crystal  space group  case  functional  remark  result
Br4Cl2ReTl2  C2/m  (001) surface plane, film thickness 17.7 Å  DFT-HSE06  not the ground state  valence band maximum below the vacuum level 6.71 eV
Al4AsInP4  R3m  -  TASK  -  computed largest energy gap near the Fermi level 2.116 eV; computed HOMO-LUMO energy gap ΔE_HL 2.116 eV
AuNi2Sb2Sn2  R-3m  -  DFT-r2SCAN  -  electronic density of states near the Fermi level (within about 0.2 eV) 0.472 states/eV per atom
GeSi7  P1  neutral Ge-on-Si antisite (site 5 of 14), 32-atom cell, Si-rich  DFT-r2SCAN  doubtful  formation energy E_f -0.02 eV
CdHgS3Zn  Cc  -  DFT-PBEsol  -  m_h* (harmonic average over directions) 0.255 m0; G_H 21.28 GPa; E_Hill 57.65 GPa; frequency of the highest optical mode at Γ in the computed cell 314.5 cm^-1; formation energy referenced to the Cmc21 phases of Cd2HgS3 and Zn2HgS3 1.375 meV atom⁻¹; VRH Poisson's ratio 0.355
Hf10In3Sb3  P-62m  -  DFT-HSE06  -  electronic density of states near the Fermi level (within about 0.4 eV) 0.454 states/eV per atom
HfTiTe4  P2/m  sheet, 1 layer  optB88-vdW  doubtful  electronic density of states near the Fermi level (within about 0.2 eV) 0.315 states/eV per atom
HgTl  Pm-3m  (110) surface, 10.6 Å film  DFT-PBEsol  doubtful  E_vac − E_F 3.86 eV
Sc2N  P63mc  -  DFT-PBEsol  -  formation energy per atom -1.38 eV atom⁻¹
NbS2Se2W  Cm  neutral copper interstitial (Cu_i), cell size N_atoms = 24  r²SCAN+rVV10+SOC  -  electronic density of states near the Fermi level (within about 0.4 eV) 0.343 states/eV per atom
ZrSnS3Se  Pmn21  In substituting for Sn, 1 in 4  SevenNet-0 (machine-learned potential)  doubtful: it includes the strain energy of another functional's geometry  energy of substitution 0.08 eV
Cd2SeTe7Zn6  Pmm2  -  DFT-r2SCAN  -  mean nearest-neighbour (NN) distance of cadmium for a coordination number of 4 2.770 angstrom
Br6KNaTe  P312  (11-20) surface plane, film thickness 14.7 Å  DFT-HSE06  -  EA 4.64 eV
Mo2SSe2Te  -  phosphorus substituting for selenium (P_Se) (site 2 of 2) in a sheet, substituted fraction x = 1/12  HISS  doubtful  EA 4.56 eV
La3ScSe8Y3  R-3m  neutral yttrium-site vacancy (V_Y), cell size N_atoms = 30  DFT-r2SCAN  -  mean outward displacement of first-shell atoms from the defect site 0.017 angstrom; displacement d_max of the most displaced host atom 0.061 angstrom
KMgAgSe2  Cmme  neutral K-on-Ag antisite, 30-atom cell  DFT-r2SCAN  -  mean outward displacement of first-shell atoms from the defect site 0.546 angstrom; displacement d_max of the most displaced host atom 0.582 angstrom
Y2Ir3PdGa4  C222  Ru substituting for Ir (4-fold site), 1 in 9  DFT-r2SCAN  -  electronic density of states near the Fermi level (within about 0.4 eV) 0.513 states/eV per atom
Br5Fr2Na3  C2/m  (010) surface plane, film thickness 4.7 Å  HSE12  -  computed minimum direct band gap 5.255 eV
A15 AlNb3  -  gold substituting for aluminum (Au_Al), substituted fraction x = 1/8  PET-OMat-S (machine-learned potential)  -  energy of substitution 0.16 eV
Sc2SeTe  P63/mmc  iodine substituting for tellurium (I_Te), substituted fraction x = 1/8  DFT-r2SCAN  -  energy of substitution 1.11 eV
AlSn2Ti5  I4/mcm  (100) surface plane, film thickness 10.5 Å  DFT-HSE06  -  computed band-gap energy 0.00 eV
C7Nb4TaTi2  R-3m  nitrogen substituting for carbon (N_C) (next to 6 Ti), 4.76% N substitution  DFT-r2SCAN  -  a 3.137 angstrom; c 53.73 angstrom; ⟨d_NN⟩ (dopant site, 6-fold coordination) 2.191 angstrom; per-atom volume change ΔV/V_0 -0.297 %
Cs4IrO4  C2/m  -  DFT (LDA)  doubtful: the smearing may have much effect on the result  maximum local spin moment 1.258 μ_B
FeGa2Mn2Ni2Ru  P-4m2  -  SevenNet-0 (machine-learned potential)  -  volume per atom 12.6 Å³/atom
zinc-blende CdS  F-43m  rhenium substituting for cadmium (Re_Cd), substituted fraction x = 1/16  r²SCAN+SOC  -  energy of substitution 4.35 eV
Ba2O5W  Pnma  magnesium substituting for tungsten (Mg_W), substituted fraction x = 1/4  DFT-r2SCAN  -  a 7.406 angstrom; lattice parameter b 5.722 angstrom; c 11.73 angstrom; ⟨d_NN⟩ (dopant site, 6-fold coordination) 2.042 angstrom; per-atom volume change ΔV/V_0 1.167 %
Hg3SSe7Zn5  Pm  gallium substituting for mercury (Ga_Hg) (next to 4 Se), substituted fraction x = 1/6  r²SCAN+D3(BJ)-ATM+SOC  -  computed largest energy gap near the Fermi level 0.676 eV; computed HOMO-LUMO energy gap ΔE_HL 0.000 eV
Ca2IrLa  Pnma  (100) surface plane, film thickness 7.5 Å  HSEsol  -  computed band-gap energy 0.00 eV
TaMn3Ni12  P4/mmm  -  DFT-PBEsol  -  a 3.547 angstrom; c 14.10 angstrom
GeNb  P213  (001) surface plane, film thickness 12.7 Å  DFT-PBEsol  -  E_vac − E_F 4.17 eV
CmCl3  P63/m  (10-10) surface plane, film thickness 6.4 Å  HSE12  doubtful: it includes the strain energy of another functional's geometry  E_surf 0.08 J/m²
CuPSr  P-6m2  (11-20) surface plane, film thickness 14.1 Å  DFT-HSE06  doubtful: it includes the strain energy of another functional's geometry  E_surf 0.91 J/m²